DFT results

S diffusion along the Σ11 (113)[1-10] symmetric tilt grain boundary in fcc Au
functional: RPBE
remark: the same calculation in r2SCAN missed its lab check
S_Au–V_Au pair migration barrier along [1-10]: 0.49 eV
S_Au–V_Au pair migration barrier along [33-2]: 0.57 eV
activation energy for migration of the S interstitial or interstitialcy along [1-10]: 0.40 eV
activation energy for migration of the S interstitial or interstitialcy along [33-2]: 0.47 eV